Within LAK on r²SCAN geometries, a Ga atom (bonded to 5 O; 3.12 Å from the defect) at interstitial H (charge -1; as H on metal; nearest metals Ga at 1.5 Å, Ga at 2.6 Å, Ga at 2.7 Å, In at 2.8 Å and Ga at 3.1 Å) in non-crystalline In-Ga oxide of metal composition In:Ga = 1:5 (remark: such values missed their lab check; a learned potential made the glass; usually not the lowest form at this charge; includes a lasting rearrangement of the glass) is found to have a quadrupole coupling C_Q of ⁷¹Ga of -13.7 MHz.
Within LAK on r²SCAN geometries, a Ga atom (bonded to 4 O at 1.84 to 1.96 Å) in amorphous Ga-Zn oxide (Ga:Zn = 5:1) (defect-free, quenched sample 4) (remark: such values missed their lab check; a learned potential made the glass) is found to have a quadrupole coupling C_Q of ⁷¹Ga of 31.1 MHz.
A Ga atom (bonded to 4 O and 1 H; to 5 O without the defect; 2.00 Å from the defect) at an O vacancy holding one H (charge -1; as H on metal; the missing O was bonded to 3 Ga; nearest metals Ga at 1.6 Å, Ga at 2.1 Å, Ga at 2.9 Å, In at 3.1 Å and In at 3.4 Å) in non-crystalline In-Ga oxide of metal composition In:Ga = 1:2 was studied in HSE06 on r²SCAN geometries (remark: such values missed their lab check; a learned potential made the glass; metals trap two of the electrons, and in HSE06 such forms are almost never as stable as charge +1; includes a lasting rearrangement of the glass), where its quadrupole coupling C_Q of ⁷¹Ga equals -14.7 MHz.
Within HSE06 on r²SCAN geometries, a Ga atom (bonded to 6 O; 3.65 Å from the defect) at interstitial H (charge +1; as a hydroxyl; nearest metals Ga at 2.5 Å, Ga at 2.6 Å, Ga at 2.6 Å, Ga at 3.1 Å and Ga at 3.2 Å) in amorphous phase of In-Ga-Zn-O with 1:4:1 cation stoichiometry (remark: such values missed their lab check; a learned potential made the glass) is found to have a quadrupole coupling C_Q of ⁷¹Ga of 13.8 MHz.
Within HSE06 on r²SCAN geometries, a Ga atom (bonded to 5 O; to 4 O without the defect; 3.99 Å from the defect) at interstitial H (charge -1; as H on metal; nearest metals Ga at 1.5 Å, Ga at 2.2 Å, Ga at 2.7 Å, Ga at 2.8 Å and Ga at 2.9 Å) in Ga2O3 (amorphous) (remark: such values missed their lab check; a learned potential made the glass; usually not the lowest form at this charge) is found to have a quadrupole coupling C_Q of ⁷¹Ga of -12.5 MHz.
Within HSE06 on r²SCAN geometries, a Ga atom (bonded to 5 O; 3.64 Å from the defect) at interstitial H (charge -1; as H on metal; nearest metals Ga at 1.6 Å, Zn at 2.1 Å, Zn at 2.8 Å, Ga at 2.9 Å and Zn at 3.5 Å) in non-crystalline Ga-Zn oxide of metal composition Ga:Zn = 2:1 (remark: such values missed their lab check; a learned potential made the glass; usually not the lowest form at this charge; includes a lasting rearrangement of the glass) is found to have a quadrupole coupling C_Q of ⁷¹Ga of 25.7 MHz.